Calculated properties

clean Ta(110) surface, Si atom (in H3NSi3; bonded to H, N and Si, and to 3 Ta of the surface; one of 2 alike) of reacted trisilylamine (split into H3NSi3 (on Ta) and 6 × H (on Ta)), θ = 0.81 nm⁻² / r²SCAN on r²SCAN+rVV10 geometries (remark: other products may be lower) / Bader charge of Si (ground state) 0.76 e / Bader charge of Si (with the core hole, counting its charge) 0.14 e / adsorbate's gain of Bader electrons with the core hole (which overstates the charge transfer) 1.06 / range of the initial-state Si 2p3/2 shifts over the like atoms (highest less lowest) 0.23 eV